r²SCAN predicts that Ti4AgGa5 (P4/mmm) has a rigidity modulus of 60.2 GPa, a Young modulus of 155 GPa, a Poisson ratio of 0.29, a ρ_calc of 6.88 g cm⁻³, a bulk modulus (K) of 121 GPa and a universal anisotropic index of 0.35. r2SCAN+rVV10 gives MoTeSe (R3m) a rigidity modulus of 30.2 GPa, a Young modulus of 74.2 GPa, a Poisson ratio of 0.23, a ρ_calc of 7.26 g cm⁻³, a bulk modulus (K) of 36.3 GPa and a universal anisotropic index of 3.2.